Simulation summary

formula & case & functional & remark & E_rem, lowest value among the sites found, any ligands sourced from the surface [eV] \\
\hline
clean p(2×2)-reconstructed Si(100) surface with asymmetric (buckled) dimers after uptake of 8.5 Cl atoms/nm² & removal of one surface atom as SiCl2(g), simulation cell with a 1.18 nm² cross-section parallel to the surface & rev-vdW-DF2//r2SCAN+rVV10 & not checked against measurements; a rebuilt layer, which a real surface needn't reach; an upper bound & 1.52 \\